MACE-MPA-0 (machine-learned potential) run on WMo2Si6 in Immm, (001) surface, 14.4 Å film finished: surface energy = 2.64 J/m2
DFT (PBE) run on silver diphosphide in #14, (001) slab, t_film = 7.2 Å finished: surface energy = 0.92 J/m2
PET-OMat-S (machine-learned potential) run on HgZnS2 in #186, (10-10) slab, t_film = 6.8 Å finished: surface energy = 0.24 J/m2
DFT (PBEsol) run on Zn5S3Te2 in #5, (100) slab, t_film = 17.8 Å finished: surface energy = 0.75 J/m2
PET-OMat-S (machine-learned potential) run on Ti2CrN3 in #71, (010) slab, t_film = 4.2 Å finished: surface energy = 0.96 J/m2
PET-MAD-S 1.6 (machine-learned potential) run on WGeSi in #107, (110) slab, t_film = 9.3 Å finished: surface energy = 1.77 J/m2
r²SCAN+SOC run on GaAlN2 in #123, (110) slab, t_film = 8.3 Å finished: surface energy = 1.25 J/m2
r2SCAN meta-GGA run on BVS4 in #82, (100) slab, t_film = 12.6 Å (remark: doubtful: it includes the strain energy of another functional's geometry) finished: surface energy = 0.31 J/m2
r2SCAN meta-GGA run on MnP-type palladium monogermanide in #62, (010) slab, t_film = 3.5 Å finished: surface energy = 1.01 J/m2
DFT (PBE) run on rock-salt barium monoselenide in #225, (001) slab, t_film = 6.7 Å finished: surface energy = 0.27 J/m2
RPBE run on Ni3Al4 in C2/m, (001) surface, 4.5 Å film (remark: doubtful: it includes the strain energy of another functional's geometry) finished: surface energy = 1.46 J/m2
DFT (PBE) run on orthorhombic tridymite (silicon(IV) oxide) in #20, (110) slab, t_film = 13.1 Å finished: surface energy = 1.76 J/m2; vs experimental value: SiO2 (amorphous): mean surface energy = 0.26 J/m² (296 K, total surface energy (enthalpy), heat of solution)
r2SCAN meta-GGA run on Ti3AlN4 in #156, (11-20) slab, t_film = 8.0 Å (remark: doubtful: the cell isn't fully relaxed) finished: surface energy = 1.64 J/m2
MACE-MPA-0 (machine-learned potential) run on L10 PdPt, (110) slab, t_film = 13.6 Å finished: surface energy = 1.92 J/m2
r2SCAN meta-GGA run on WMoN2 in #164, (10-10) slab, t_film = 9.8 Å finished: surface energy = 2.02 J/m2
DFT (PBE) run on TiMoC in #156, (11-20) slab, t_film = 4.5 Å finished: surface energy = 2.92 J/m2
r2SCAN meta-GGA run on GeSiO4 in #14, (001) slab, t_film = 4.7 Å (remark: doubtful: it includes the strain energy of another functional's geometry) finished: surface energy = 0.91 J/m2
DFT-LDA run on CdHgSSe in #156, (11-20) slab, t_film = 8.4 Å finished: surface energy = 0.34 J/m2
DFT (PBEsol) run on TiW in #65, (010) slab, t_film = 6.8 Å finished: surface energy = 2.71 J/m2
DFT (PBE) run on MgAl2 in P-3m1, (0001) surface, 14.3 Å film finished: surface energy = 0.93 J/m2
r2SCAN meta-GGA run on HfZr2N3 in I4/mmm, (001) surface, 20.6 Å film (remark: doubtful: it includes the strain energy of another functional's geometry) finished: surface energy = 1.67 J/m2
DFT (PBE) run on BaSrF4 in #166, (11-20) slab, t_film = 8.6 Å finished: surface energy = 0.42 J/m2
PET-OMat-S (machine-learned potential) run on C54-titanium disilicide, (010) slab, t_film = 6.1 Å finished: surface energy = 1.83 J/m2
DFT (PBEsol) run on Mg2CdZn2S5 in #160, (11-20) slab, t_film = 7.9 Å finished: surface energy = 0.49 J/m2